formula  system  functional  remark  calculated thin-slab E_gap incl. surface states after reaction and desorption of any volatile product [eV]
amorphous SiO₂ slab with 4.1 Si-bound CH₃ groups per nm² of surface  etch step (*O)3Si(CH3) + HF(g) + HF(g) → (*O)2SiF(CH3) + *OH + HF(g) (HF breaking the Si-O back bond, with a second HF as the proton's relay), Si site, reactant r(Si-O) = 1.61, 1.64, 1.66 Å and r(Si-C) = 1.84 Å, rupture of the 1.66 Å bond, A_cell = 1.45 nm²  r²SCAN+rVV10  may include the release of crowding strain; one patch of a glass that a learned potential made; one site of one small amorphous model  5.95